DFT results

clean GaN(10-10), reaction SiH4(g) → SiH3* + H* (dissociative adsorption; SiH3 goes to the N atom and H to the Ga atom) at two bonded surface atoms (bare Ga and bare N), 1.32 nm² cell by r2SCAN+rVV10 → TS distance between the Si and N atoms that become bonded 2.41 angstrom, TS distance between the H and Ga atoms that become bonded 1.82 angstrom, R(Si-H) in the transition-state geometry, bond broken 1.59 angstrom, lower bound on ν‡ (imaginary mode, absolute value) 141 1/cm
Cl_O defect in a-In-Zn-O (In/Zn = 1/5), on a fourfold-coordinated O site with Zn neighbors at 1.94, 1.94, 2.03 and 2.14 Å in the defect-free host by HSE06 hybrid DFT (remark: a learned potential made the glass; not checked against measurements; one site in one model; includes a lasting rearrangement of the glass) → Ec − ε(1+/1−) -1.27 eV